We ran r2SCAN on Cu2RbS4V (Ama2, #40) and found that its bulk modulus is 25 GPa.
When Al7Co2Fe2 (C2/m, #12) is calculated with r2SCAN, the shear modulus is 90 GPa and the Young's modulus is 222 GPa.
When the (01-13) Cu2GaSc3 surface (P-3m1, #164) is calculated with r2SCAN, the work function is 3.6 eV.
We ran r2SCAN+rVV10 on the (21-30) facet of boron iodide (BI3) (P63/m, #176) and found that its surface energy is 0.1 J/m2.